First-principles data

* Re impurity at the bcc-Mo Σ11(332)[1$\bar{1}$0] STGB, areal solute density 1/0.93 nm⁻²: GGA-PBEsol (remark: the same calculation in r2SCAN missed its lab check) segregation energy from a substitutional site in bulk Mo (negative if bound) (most stable site) -0.48 eV